Computed values

rev-vdW-DF2 gives the band of the C-C stretch of CH bonded to two C and Hf (mixed with the skeletal bend at Hf bonded to five C, N and two O; the lower in wavenumber of 2 such; one mode per cell) at the reacting site after the step O-H* + O-Hf(C5H5)(NMe2)2* → (O)2Hf(C5H5)(NMe2)* + HNMe2 (earlier: HfCp(NMe2)3 binds at O-H and loses NMe2 as HNMe2) on amorphous SiO2 surface carrying 4.1 × 10¹⁴ OH/cm² (cell covering 1.5 square nanometres) (remark: not checked against measurements; one small patch, and a learned potential made the glass; the product may have lower forms) an infrared intensity (per cell, field normal to the surface) of 2.1 km/mol. r2SCAN+rVV10 predicts that the band of the rock of NH2 bonded to Al and N (mixed with the twist of NH2 bonded to Al and N; one mode per cell) at the reacting site after the step N2H4(g) → N2H3* + H* (at two bonded surface atoms (bare Al and bare N)) on clean AlN(10-10) (cell covering 1.2 square nanometres) (remark: not checked against measurements; the product may have lower forms) has an infrared intensity (per cell, field normal to the surface) of 0.1 km/mol. DFT (PBEsol) predicts that the band of the rock of NH2 bonded to two Si (one mode per cell) at the reacting site after the step N-H* + MoF6 → N-MoF5* + HF on β-Si3N4(0001) with surface densities of 6.0 nm⁻² for NH2 and 6.0 nm⁻² for NH (cell covering 1.5 square nanometres) (remark: not checked against measurements; the product may have lower forms; less sure, as it couples to atoms that were held; rough, from few k-points) has an infrared intensity (per cell, summed over both in-plane directions) of 150 km/mol. DFT (PBEsol) predicts that the band of the scissor of SiH2 bonded to Cl and Si (one mode per cell) at the reacting site after the step SiH2Cl2(g) → SiH2Cl* + Cl* (at the two atoms of one dimer (bare Si and bare Si)) on otherwise H-covered Si(001)-2×1 (2.4 nm² cell) (remark: not checked against measurements; the product may have lower forms) has an infrared intensity (per cell, field normal to the surface) of 7.8 km/mol.